Computed values

crystal  symmetry  system  method  remark  energy per atom referenced to the P3m1-ordered phase with 0% unlike pairs [meV/atom]
WMo$_2$S$_2$Se$_2$Te$_2$  P3m1  4% unlike-species pairs, P3m1 ordering  sX-LDA  doubtful: it includes the strain energy of another functional's geometry  -2.093